| Formula | Space group | Case | Method | Remark | Theoretical band gap [eV] |
|---|---|---|---|---|---|
| Bi3SbSe6(010) surface | P21/m | 6.1 Å film | r2SCAN | doubtful: the cells may differ in a second way, such as a distortion that only some of them made, so their differences needn't come from the stated change | 1.29 |
| Au6In2Sn | C2/m | - | HSE06 | - | 0.00 |
| VPtGa | I4mm | (110) surface, 3.9 Å film | HSE06 | - | 0.00 |
| CoNi5(001) surface | P2/m | 6.0 Å film | PBEsol+SOC | - | 0.00 |
| CaZnAsCl | R-3m | 2D slab, 2 layers | HSE06+D3 | - | 1.80 |
| MgScCu2Ga2(11-20) surface | P-3m1 | 8.5 Å film | HISS+SOC | - | 0.00 |
| NbAu2 | Cmcm | - | PBEsol+DMFT | - | 0.00 |
| Hg3P2Cl2 | P-1 | - | HSE06+D3 | - | 1.70 |
| Ag2MnSiS4 | I-42m | - | DD-r2SCANH | - | 2.60 |
| Sc2Ir3In2 | Cm | - | HISS | - | 0.00 |
| SnWMoS6 | Cm | 2D slab, 1 layer | r2SCAN+D3(BJ) | - | 0.57 |
| LaYRhCu | - | slab model of the (110) surface, about 10 Å thick | HSE06 | - | 0.00 |